Zr diffusing by the vacancy mechanism in Mo3Si (trimolybdenum silicide) [Pm-3n, cubic] (occupying the Mo lattice site, associated with a missing Mo atom) was studied in PBEsol on r²SCAN geometries (remark: the same calculation in r2SCAN missed its lab check), where its extrinsic diffusion activation energy (fixed vacancy concentration) equals 3.03 eV. Ga diffusing by the vacancy mechanism in RuSi (ruthenium monosilicide) [Pm-3m, cubic] (occupying the Ru lattice site, associated with a missing Ru atom) was studied in RPBE on r²SCAN geometries (remark: the same calculation in r2SCAN missed its lab check; may not be converged with the cell's size), where its extrinsic diffusion activation energy (fixed vacancy concentration) equals 2.99 eV. Zr diffusing by the vacancy mechanism in Al3Ru2 [I4/mmm, tetragonal] (occupying the Al lattice site, associated with a missing Al atom) was studied in r2SCAN (remark: this method missed its lab check; a lower, disordered structure isn't counted; an upper bound), where its extrinsic diffusion activation energy (fixed vacancy concentration) equals 1.47 eV.